DFT results

Task: estimate the DFT-PBEsol result for Mg4 cluster adsorbed on monolayer WSe2 (lowest-energy geometry found, no chemical reaction with the support) (remark: the same calculation in r2SCAN+rVV10 missed its lab check).
Answer: binding energy per atom relative to isolated adatoms (positive = bound) 0.38 eV, formation energy per atom with respect to bulk metal 1.03 eV, average binding energy per atom of the supported cluster, free-atom reference (positive = bound) 0.68 eV and energy required to break up into separate 2- and 2-atom clusters on the surface 0.81 eV

Task: estimate the RPBE result for a cluster of 6 Pt atoms on the clean β-Mo2N(001) surface (lowest-energy geometry found, no chemical reaction with the support) (remark: the same calculation in r2SCAN+rVV10 missed its lab check; a cluster changed between flat and heaped in this method).
Answer: binding energy per atom relative to isolated adatoms (positive = bound) -0.14 eV, energy cost of splitting off one atom as an isolated adatom -0.31 eV, formation energy per atom with respect to bulk metal -0.16 eV and average binding energy per atom of the supported cluster, free-atom reference (positive = bound) 4.99 eV